## ScSe(100) [Fm$\bar{3}$m]/Zr(0001) [P6$_{3}$/mmc], coincidence cell 3
r2SCAN+rVV10 results
separation work: 1.96 J/m²
shortest distance across the interface: 2.68 Å
contact potential difference: -1.29 eV

## OsPt/amorphous HfO$_{2}$ interface
r2SCAN meta-GGA results
remark: a learned potential made the glass
Φ$_{m}$,vac (separated metal slab): 5.11 eV
ideal work of separation with unrelaxed surfaces: 1.81 J/m²

## LaMg$_{3}$(110) [Fm$\bar{3}$m]/YF$_{3}$(010) [Pnma]
r2SCAN+rVV10 results
remark: this method failed a lab check: work of separation
separation work: 0.565 J/m²

## KBr(100) [Fm$\bar{3}$m]/MgSe$_{2}$(100) [Pa$\bar{3}$]
r2SCAN+rVV10 results
separation work: 0.348 J/m²
shortest distance across the interface: 3.18 Å
interface dipole: -1.31 eV

## HfSe$_{2}$ monolayer supported on Y(0001)
r2SCAN+rVV10 with HSE06 band edges results
remark: the sheet didn't stay whole; this method failed a lab check: a barrier's change between two contacts, against spectra
n-SBH: 0.153 eV
p-SBH: 0.983 eV

## CuSe$_{2}$(010) [Pnnm]/SrTa$_{4}$O$_{11}$(11$\bar{2}$0) [P6$_{3}$22]
r2SCAN+rVV10 results
shortest distance across the interface: 1.73 Å

## Ba7SrPb4Ti4O24 in R-3m
r2SCAN meta-GGA results
calculated energy gap: 1.53 eV

## interface of In$_{x}$Ga$_{1-x}$As (x = 0.9375) with InAs$_{1-x}$P$_{x}$ (x = 0.9375), coherently strained to (001)-oriented GaSb
HSE06 + spin-orbit coupling results
ΔE$_{c}$ (second layer relative to the first layer): 0.442 eV
ΔE$_{v}$ (first layer relative to the second layer): 0.218 eV
calculated energy gap of the first layer: 0.241 eV
calculated energy gap of the second layer: 0.901 eV

## F-43m ZnS(110) on Fd-3m Lu2Sn2O7(110)
r2SCAN+rVV10 with HSE06 band edges results
ΔE$_{v}$ (film relative to the substrate): 1.57 eV
ΔE$_{c}$ (film relative to the substrate): 0.518 eV

## interface of β-(In$_{x}$Ga$_{1-x}$)$_{2}$O$_{3}$ (x = 0.125) with β-(Al$_{x}$Ga$_{1-x}$)$_{2}$O$_{3}$ (x = 0.625), coherently strained to (001)-oriented β-Al$_{0.25}$Ga$_{1.75}$O$_{3}$
a dielectric-dependent hybrid + spin-orbit coupling results
ΔE$_{c}$ (second layer relative to the first layer): 1.29 eV
calculated energy gap of the first layer: 4.90 eV
calculated energy gap of the second layer: 6.41 eV

## GaF$_{3}$(10$\bar{1}$4) [R$\bar{3}$c] contacted by Ni(110) [Fm$\bar{3}$m]
r2SCAN+rVV10 with HSE06 band edges results
remark: this method failed a lab check: a barrier's change between two metals on one substrate
n-SBH: 2.08 eV
p-SBH: 5.69 eV

## Lu2Hf2Ti2Ga3N3 in Cmc21, (010) surface
r2SCAN meta-GGA results
specific surface energy: 1.60 J/m²

## HoCoNi2B2 in Cmmm
DFT-LDA results
remark: 4f moments left out
magnetic moment per atom: 0.00 μ_B/atom

## Ti-In compound Ti$_{3}$In in Pm$\bar{3}$n, #223
r2SCAN meta-GGA results
E$_{f}$: -0.18 eV per atom

## Yb$_{3}$Si$_{5}$/BeTe(001) contact
r2SCAN with HSE06 band edges results
remark: this method failed a lab check: a barrier's change between two contacts on one III–V crystal; this method failed a lab check: a barrier's change between two nitrides or other such compounds on Si or Ge
n-SBH: 1.43 eV
p-SBH: 0.979 eV

## TiTa$_{3}$V$_{8}$B$_{8}$C$_{4}$ in Cmmm, #65
DFT (PBEsol) results
E$_{f}$: -0.83 eV per atom

## Fm-3m KCl(100) on Fm-3m SnTe(100)
r2SCAN+rVV10 results
separation work: 0.325 J/m²
shortest distance across the interface: 3.43 Å
interface dipole: -0.852 eV

## SrHfO$_{3}$ (strontium hafnate) in Pnma, #62
r2SCAN meta-GGA results
average volume per atom: 13.7 Å^3/atom

## TaVC in P3m1
r2SCAN meta-GGA results
magnetic moment per atom: 0.00 μ_B/atom

## GaN(10$\bar{1}$0) [P6$_{3}$mc] contacted by ZrS(001) [P4/nmm]
r2SCAN+rVV10 with HSE06 band edges results
remark: this method failed a lab check: a barrier's change between two metals on one substrate
n-SBH: 0.839 eV
p-SBH: 2.36 eV

## W(110) in contact with HfSiO$_{4}$(100)
r2SCAN+rVV10 with HSE06 band edges results
n-SBH: 2.53 eV

## R-3m YOF(0001) on C2/c BiO2(111)
r2SCAN+rVV10 results
separation work: 1.19 J/m²
shortest distance across the interface: 2.28 Å
interface dipole: -0.535 eV

## HfO$_{2}$(110) [Fm$\bar{3}$m] deposited on CsPbBr$_{3}$(110) [Pm$\bar{3}$m]
r2SCAN+rVV10 with HSE06 band edges results
ΔE$_{v}$ (film relative to the substrate): -2.43 eV
ΔE$_{c}$ (film relative to the substrate): 1.98 eV

## Ga$_{2}$O$_{3}$(100) [C2/m]/ZnTe(100) [F$\bar{4}$3m]
r2SCAN+rVV10 results
separation work: 0.596 J/m²
shortest distance across the interface: 2.03 Å
interface dipole: -0.528 eV